Computed values

Crystal, Space group, Case, measured, Functional, Result
BiSe2Tl, No. 166, "(0001) biaxial strain, ε = +1%", -, r2SCAN+rVV10, calculated band gap 0.3 eV
Ni2Pd, No. 71, "(010) biaxial strain, ε = -1%", -, PBEsol, average volume per atom 12 Å^3/atom
Hf3N8Si3, No. 174, -, -, PBE, direction-averaged hole mass m_h (harmonic mean) 3.236 m0
Fe, I4/mmm, "+2.4% biaxial strain in the (001) plane, other dimensions held", "Fe (bct, I4/mmm): saturation moment per atom = 2.2 μB (40 K, 0.8 nm film on MgO(001), Au capped, polarised neutron reflection)", LDA, net spin moment 0.0 μB/atom